Within r2SCAN+rVV10, an isolated P atom adsorbed on the basal plane of single-layer 1T-ZrS₂ is found to have a closest S separation at the diffusion saddle point (lowest-barrier hop) of 2.07 Å, a perpendicular height at the transition state for the most favourable hop, referenced to the clean surface's highest atom of 0.97 Å, a QTAIM (Bader) charge at the saddle point of the lowest-barrier hop of 0.13 e and an absolute Hirshfeld spin moment of the adatom at the saddle point of the easiest hop of 0.37 μB.